{"formula": "antiferrodistortive strontium titanate", "case": "Ti vacancy, charge -3, spin 1/2, about C1 symmetry, nucleus: Sr with 12 O at 2.44 to 2.97 Å, 2.44 Å from the atom with the most spin, mean of 2 alike", "xc": "DD-PBE0 on HSE06 geometries", "remark": "this charge is never the stable one; some of the distortion may be the host's own; the isotropic part lacks core polarization", "isotropic ⁸⁷Sr hyperfine coupling constant [MHz]": 3.15, "b(⁸⁷Sr) (hyperfine convention A∥ = a + 2b) [MHz]": -0.26}